Simulation summary

DFT (r2SCAN) gives V6CuAg3 (Amm2) a mean distance from Cu to its 13 nearest neighbours of 2.826 Å.